First-principles data

r2SCAN+SOC gives a sheet of Lu2CAt2 [P-3m1] (1 layer) (remark: doubtful: it includes the strain energy of another functional's geometry) a formation energy of -0.88 eV/atom.